{"compound": "porous OSG low-k dielectric (SiCOH) with Si:CH3 = 3:2 (represented by Si27C18O45H54)", "system": "one HCl molecule, lowest-energy solute site in one amorphous cell, centred 2.91 Å from the nearest atom of the solute-free host, minimum solute–host separation r(H–O) = 1.86 Å", "method": "rev-vdW-DF2 on r2SCAN+rVV10 geometries", "remark": "not checked against measurements; the glass is a bond-switching model", "solution energy (from the free gas, negative if bound) [eV]": -0.45}
{"compound": "Ag interstitial in a-SiO2", "system": "in charge state +1, EF = (E_VBM + E_CBM)/2, averaged over the most favourable site per cell", "method": "HSE06 on r2SCAN geometries", "remark": "not checked against measurements; a learned potential made the glass", "solution energy (against a free Ag atom) [eV]": -1.04}
{"compound": "an extra Na atom in organosilicate glass (SiCOH) with CH2 as a quarter of its bridges", "system": "charge +1, Fermi level at mid-gap, mean over cells' lowest sites", "method": "DD-PBE0 on r2SCAN geometries", "remark": "not checked against measurements; the glass is a bond-switching model", "solution energy (against a free Na atom) [eV]": -2.50}
{"compound": "amorphous phase of SiO2", "system": "one Xe atom, lowest-energy solute site in one amorphous cell, centred 3.54 Å from the nearest atom of the solute-free host, minimum solute–host separation r(Xe–O) = 3.58 Å", "method": "r2SCAN on r2SCAN+rVV10 geometries", "remark": "not checked against measurements; a learned potential made the glass", "solution energy (from the free gas, negative if bound) [eV]": -0.12}